{"formula": "unsupported 8-cation-layer (001) slab cleaved from ferroelectric o-HfO2 (Pca21)", "case": "polar axis c, with 2 × (O replaced by 2 F) on each face per 26 Å² cell, faces named by its polarization as cut", "xc": "r2SCAN+rVV10", "remark": "not checked against measurements; the film left that phase as it relaxed, and what it became depends on the search", "interlayer separation Δz between cation planes 7 and 8 (plane 1 at the positive polar surface) [Å]": 2.812}
{"formula": "unsupported 8-cation-layer (011) slab cleaved from ferroelectric o-Hf0.5Zr0.5O2 (Pca21)", "case": "polar axis c, Hf and Zr in alternate planes, with 3 H2O taken up on each face and 1 × (H⁺ taken off on the positive face and H⁺ added on the negative face) per 37 Å² cell", "xc": "r2SCAN+rVV10", "remark": "not checked against measurements", "interlayer separation Δz between cation planes 7 and 8 (plane 1 at the positive polar surface) [Å]": 1.714}